Simulation summary

compound & symmetry & case & functional & remark & result \\
\hline
diffusion of the pair of substitutional As and a vacancy on Si sites along the Σ5 (001) twist grain boundary in diamond-cubic Si & - & charge state 0 & DD-PBE0 & not checked against measurements; the saddle's electronic state is unsure & diffusion barrier along [310] 2.04 eV; migration barrier along the easiest direction, referenced to bulk 0.94 eV; migration barrier in the easiest direction minus the bulk's, plus the segregation energy -1.04 eV \\
diffusion of the substitutional Ti–Al-vacancy pair along the Σ3 (112)[1-10] STGB of CsCl-type RhAl & - & - & RPBE & not checked against measurements & diffusion barrier along [1-10] 2.01 eV; diffusion barrier along [11-1] 2.56 eV; migration barrier along the easiest direction, referenced to bulk -0.61 eV; migration barrier in the easiest direction minus the bulk's, plus the segregation energy -0.60 eV \\
ruthenium monosilicide & Pm-3m & vacancy-mediated migration of Mn, substituting for Si, as a complex with a vacant Si site & RPBE on r2SCAN geometries & not checked against measurements; activation energies built on it missed their lab check & migration energy for three-dimensional diffusion 2.89 eV; highest saddle-point energy for solute jumps, relative to the most stable solute–vacancy pair 2.89 eV \\
Ta$_2$AlC & P6$_3$/mmc & vacancy-mediated migration of Fe, substituting for Al, as a complex with a vacant Al site & PBEsol on r2SCAN geometries & not checked against measurements; activation energies built on it missed their lab check & activation energy for migration within the (001) plane 0.82 eV; highest saddle-point energy for solute jumps, relative to the most stable solute–vacancy pair 0.82 eV \\
diffusion of the pair of substitutional Co and a vacancy on Ru sites in bulk CsCl-type RuAl & - & - & r²SCAN & not checked against measurements & activation energy for migration 2.21 eV \\
diffusion of the substitutional P–Ni-vacancy pair along the Σ3 (112)[1-10] STGB of CsCl-type NiAl & - & - & GGA-PBEsol & not checked against measurements; a path might leave an antisite behind; may depend on the cell's width; a lower path may exist & diffusion barrier along [1-10] 2.55 eV; migration barrier along the easiest direction, referenced to bulk 0.59 eV; migration barrier in the easiest direction minus the bulk's, plus the segregation energy -0.53 eV \\
TiN & Fm-3m & Cd migration by the vacancy mechanism, on Ti's site, paired with a vacancy of Ti & RPBE on r2SCAN geometries & not checked against measurements; activation energies built on it missed their lab check & migration energy for three-dimensional diffusion 3.20 eV; highest saddle-point energy for solute jumps, relative to the most stable solute–vacancy pair 1.06 eV \\
diffusion of the substitutional Ag–Al-vacancy pair along the Σ3 (112)[1-10] STGB of CsCl-type IrAl & - & - & GGA-PBEsol & not checked against measurements & diffusion barrier along [1-10] 2.39 eV \\